Relaxed structures from a DFT study of Hf on Ga's site next to Li on Ga's site in Ga2O3 (C2/m); on the Ga site with 4 O at a mean 1.84 Å and the Ga site with 6 O at a mean 2.00 Å

They can include metastable forms, forms that only their symmetry keeps from distorting, and reference structures, such as a clean host or a free molecule. Many lattices were held, and may come from another functional. Learned potentials proposed many of the starting structures, and made any amorphous part.

A supercell with the defect (66 Ga, 1 Hf, 1 Li and 102 O atoms, charge +1, net moment 2 μB), relaxed in HSE06:
170
Lattice="-3.3507 -4.5598 -11.2842 -1.3888 -12.1593 5.641 -10.8679 6.0797 -5.6454" pbc="T T T"
Ga -13.528 -1.52 -15.261
Ga -13.538 1.523 -15.249
O -13.048 -4.557 -13.491
O -13.07 -1.519 -13.493
O -13.059 1.53 -13.486
Ga -10.173 -3.049 -12.95
Ga -10.184 -0.018 -12.932
O -9.185 -4.567 -12.664
O -9.192 -1.528 -12.65
Ga -13.392 -6.079 -12.336
Ga -13.394 -3.04 -12.329
Ga -13.41 0.003 -12.341
O -11.513 -3.032 -11.652
O -11.539 -0.005 -11.652
O -11.51 -6.081 -11.649
O -5.384 -4.565 -11.648
O -13.561 -7.609 -10.922
O -7.433 -6.083 -10.941
O -13.567 -4.554 -10.929
O -7.441 -3.046 -10.926
O -13.575 -1.52 -10.924
Ga -11.778 1.531 -10.26
Ga -11.688 -10.639 -10.238
Ga -11.683 -7.595 -10.236
Ga -5.55 -6.079 -10.242
Ga -11.688 -4.544 -10.249
Ga -5.552 -3.043 -10.24
Ga -11.677 -1.511 -10.243
O -9.778 1.504 -10.015
O -9.768 -7.593 -9.889
O -3.642 -6.08 -9.915
O -9.78 -4.539 -9.933
O -9.76 -1.501 -9.913
Ga -8.799 -9.143 -9.717
Ga -8.789 -6.05 -9.685
Ga -8.784 -3.029 -9.633
Ga -8.727 -0.013 -9.615
O -12.005 -12.153 -9.07
O -12.014 -9.134 -9.077
O -5.891 -7.604 -9.078
O -12.04 -6.064 -9.101
O -5.897 -4.562 -9.084
O -12.017 -3.025 -9.082
O -5.902 -1.521 -9.081
O -12.005 0.018 -9.088
O -12.052 3.026 -9.084
O -8.337 -9.193 -7.941
O -8.325 -6.014 -7.9
O -8.328 -3.014 -7.857
O -8.364 -12.165 -7.841
O -8.337 0.025 -7.842
Ga -5.411 -10.654 -7.313
Ga -11.66 -9.152 -7.291
Ga -5.371 -7.596 -7.318
Ga -11.652 -6.033 -7.322
Ga -5.454 -4.556 -7.308
Ga -11.567 -3.023 -7.306
Ga -5.449 -1.516 -7.309
Ga -11.56 0.013 -7.314
Ga -11.579 3.051 -7.324
O -10.693 -7.595 -7.071
O -10.541 1.544 -7.104
O -4.427 -12.172 -7.021
O -4.427 -9.131 -7.028
O -4.437 -6.058 -7.026
O -10.586 -4.558 -7.026
O -4.468 -3.036 -7.016
O -10.575 -1.504 -7.017
O -10.571 4.556 -7.024
O -10.63 -10.639 -6.844
Ga -8.664 -13.7 -6.692
Hf -8.705 -7.633 -6.693
Ga -8.679 -4.502 -6.684
Ga -2.57 -3.025 -6.685
Ga -8.67 -1.511 -6.691
Ga -8.641 -10.682 -6.648
Ga -8.678 1.484 -6.607
O -6.773 -13.689 -6.01
O -6.738 -10.686 -6.014
O -12.961 -9.146 -5.997
O -6.705 -7.559 -6.015
O -12.939 -6.043 -6.008
O -6.794 -4.555 -6.008
O -6.788 -1.503 -6.008
O -6.785 1.546 -6.026
O -8.812 -12.178 -5.275
O -8.734 -9.18 -5.346
O -2.748 -4.568 -5.286
O -8.837 -3.029 -5.285
O -2.695 -1.517 -5.279
O -8.834 0.006 -5.27
O -8.835 3.044 -5.27
O -8.844 -6.055 -5.247
Ga -6.91 -12.175 -4.599
Ga -6.946 -9.158 -4.564
Ga -13.028 -7.592 -4.574
Ga -6.934 -6.066 -4.566
Ga -6.945 -3.031 -4.595
Ga -6.93 -0.006 -4.582
Ga -6.933 3.043 -4.588
O -5.032 -15.196 -4.266
O -5.013 -12.167 -4.266
O -5.036 -9.129 -4.273
O -11.191 -7.595 -4.323
O -5.038 -6.083 -4.259
O -11.17 -4.559 -4.262
O -5.039 -3.027 -4.273
O -11.154 -1.526 -4.274
O -5.029 0.002 -4.275
O -11.147 1.517 -4.309
Li -10.128 -9.055 -4.116
Ga -4.03 -13.685 -3.976
Ga -4.034 -10.642 -3.98
Ga -4.049 -7.606 -3.986
Ga -10.242 -6.128 -3.953
Ga -4.072 -4.554 -3.979
Ga -10.176 -3.053 -3.977
Ga -4.031 -1.516 -3.989
Ga -10.18 -0.007 -3.967
O -7.277 -10.664 -3.419
O -7.29 -7.612 -3.437
O -7.276 -4.547 -3.433
O -7.29 -1.519 -3.438
O -7.278 1.519 -3.443
O -3.571 -13.679 -2.204
O -3.584 -10.639 -2.206
O -9.793 -9.115 -2.208
O -3.585 -7.599 -2.213
O -9.716 -6.072 -2.188
O -3.581 -4.56 -2.218
O -9.692 -3.036 -2.21
O -3.579 -1.523 -2.215
O -3.587 1.515 -2.209
Ga -6.799 -10.645 -1.653
Ga -6.813 -7.593 -1.663
Ga -6.83 -4.554 -1.659
Ga -6.826 -1.524 -1.667
O -5.835 -12.169 -1.364
O -5.832 -9.114 -1.373
O -5.838 -6.072 -1.371
O -11.961 -4.561 -1.37
O -5.838 -3.04 -1.359
Ga -3.916 -6.082 -1.064
Ga -10.051 -4.541 -1.056
Ga -3.917 -3.041 -1.07
Ga -3.918 -0.005 -1.061
Ga -3.932 -12.158 -1.037
Ga -3.919 -9.118 -1.048
Ga -10.08 -7.534 -0.986
O -2.036 -9.105 -0.363
O -8.182 -7.623 -0.386
O -2.025 -6.067 -0.376
O -8.161 -4.564 -0.353
O -2.03 -3.042 -0.368
O -4.08 -4.561 0.333
O -4.099 -10.621 0.361
O -4.086 -7.584 0.362
O -10.223 -6.079 0.385
Ga -2.197 -7.601 1.044
Ga -2.197 -4.561 1.041
Ga -2.211 -10.635 1.059
O -6.418 -9.121 1.367
O -6.437 -6.103 1.361
Ga -5.428 -10.639 1.659
Ga -5.424 -7.608 1.658
O -2.581 -12.146 2.217
O -2.555 -9.11 2.21
O -2.525 -6.078 2.198
Ga -2.088 -12.153 3.975
Ga -2.08 -9.123 3.979
